DFT results

Calculations on DyInIr [P-62m] with r2SCAN yield a formation energy per atom of -0.83 eV/atom.
With r²SCAN+rVV10, we obtain for a (331)-oriented pyrochlore cadmium niobate surface (remark: may be polar) an E_surf of 1.49 J m⁻².
Calculations on a (110)-oriented GeS6Sb3 surface [Cmc21] with r²SCAN+rVV10 yield an E_surf of 0.26 J m⁻².
With PBEsol, we obtain for As2DyPd2 [I4/mmm] a formation energy per atom of -0.81 eV/atom.
Calculations on CaCuIr [Imma] with r2SCAN yield a density ρ of 9.61 g/cm^3, a ΔE vs. competing phases of -11 meV atom⁻¹, an E_coh of 4.73 eV/atom and a density of states at the Fermi level of 0.57 per eV per atom.
With r²SCAN+rVV10, we obtain for a (101)-oriented As2Ba3Pd surface [Pnma] a work function of 2.17 eV.
With r2SCAN, we obtain for OSc2Sn [Pnma] a volume of 19.5 Å³ per atom.
Calculations on As4Ba4Se11 [Pnnm] with r²SCAN+rVV10 yield a bulk modulus of 31 GPa.
Calculations on NiAs-type nickel bismuthide [P63/mmc] with r2SCAN (remark: another defect is cheaper) yield a minimum swap energy ΔE_swap over pairs of unlike atoms of 3.71 eV.
Calculations on a (021)-oriented barium iridium trioxide surface [C2/c] with r2SCAN yield an E_surf of 0.88 J m⁻².
Calculations on a (100)-oriented CuPd2Zr surface [Pmmn] with r2SCAN yield a work function of 4.22 eV.
With HSE06, we obtain for O32S8Te7Zr [P1] a net magnetization of 0.00 μB/atom.
Calculations on AgTe5 [Cmcm] with r²SCAN+D4 yield an exfoliation energy of 25.9 meV/Å^2.
With r²SCAN+U, we obtain for a neutral Ti vacancy in Fe7Ti3O15 [P-1] a ΔM_tot per vacancy of -2 μB.
With r2SCAN, we obtain for GeMgZn [F-43m] a modulus of elasticity in shear of 32 GPa and a Young modulus of 82 GPa.
Calculations on the (22-1) surface of Ga5As3Te3 [Cm] with r²SCAN+rVV10 yield an E_surf of 0.73 J m⁻².